1. beta-quartz SiO2, uniaxial [1-100] strain of -3%: GGA-PBE mean electron effective mass 0.65 m_e; vs experimental value: SiO2 (amorphous): electron mass = 0.5 m_e (film, tunnelling effective mass, thermally grown thin oxide, Fowler-Nordheim tunnelling)
2. RuCo2PtSi8 (space group No. 160): GGA-PBE lattice constant a 3.860 Å, lattice constant c 39.71 Å, density 6.210 g/cm³, mean distance to the nearest neighbour 2.343 Å, shortest distance from Co to its first shell of neighbours 2.250 Å, longest distance from Co to its first shell of neighbours 2.364 Å
3. PdAuSn8 (space group No. 21), -0.75% (001) biaxial strain: GGA-PBE volume 25.2 Å³/atom
4. BiRuO3 (space group No. 99): r2SCAN+rVV10 density of states within about 0.2 eV of the Fermi level 0.460 states/eV per atom
5. ZnSiN2 (space group No. 156): GGA-PBEsol elastic Debye temperature 671.4 K
6. InGaSe3 (space group No. 12): r2SCAN meta-GGA volume 25.0 Å³/atom
7. Si2CGe (space group No. 156), -0.5% (0001) biaxial strain: GGA-PBEsol strain normal to the (0001) plane 0.352 %
8. anatase-type ZrO2: GGA-PBEsol lowest optical phonon at the zone centre (negative if imaginary) 126.9 cm⁻¹, mean electronic relative permittivity 4.476, long-wavelength refractive index (mean over directions) 2.116, birefringence (extraordinary less ordinary index) -0.048; vs experimental value: ZrO2 (baddeleyite, P21/c): size of the birefringence = 0.07 (greatest minus least index); ZrO2 (phase not stated): electronic permittivity = 4.8 (refractive index squared), refractive index = 2.13